DFT results

crystal & space group & case & theory & remark & result \\
\hline
strontium lead titanium oxide Sr2PbTiO6 & Amm2, #38 & - & PBE & - & formation energy from the elements -2.34 eV atom⁻¹ \\
magnesium zinc cadmium oxide Mg3Zn2CdO6 & Pm, #6 & uniaxial [010] strain of -1.6% & HSE06@PBE & - & calculated E_gap 2.76 eV \\
Co-Ni-Al compound CoNiAl2 & P4/mmm, #123 & - & rSCAN & - & average DOS within approximately ±0.2 eV of the Fermi level 0.499 states/eV per atom; mean magnitude of the group velocity on the Fermi surface 4.114 10⁵ m/s \\
Cu2ScAlO4 & P-3m1 & - & r2SCAN+rVV10 & doubtful & harmonic average of the effective mass of holes over crystal directions 2.066 mₑ \\
Pt-Cu-Al compound PtCuAl2 & P4/mmm, #123 & - & RPBE & - & average DOS within approximately ±0.2 eV of the Fermi level 0.291 states/eV per atom; mean magnitude of the group velocity on the Fermi surface 7.911 10⁵ m/s \\
lithium zinc indium sulfide LiZn2InS4 & I-42m, #121 & at a pressure of 0.5 GPa & r²SCAN & - & calculated Eg^dir 2.641 eV \\
cobalt nickel silicide Co4NiSi10 & R-3m, #166 & - & r²SCAN & - & V/N 12.6 Å3/atom \\
gallium aluminum arsenide Ga2AlAs3 & I-4m2, #119 & - & GFN1-xTB (tight binding) & - & isotropic shear modulus μ (Hill approximation) 28.71 GPa; modulus of elasticity (Hill average) 74.13 GPa; c11 102.4 GPa; c12 28.89 GPa; c13 46.43 GPa; c33 84.12 GPa \\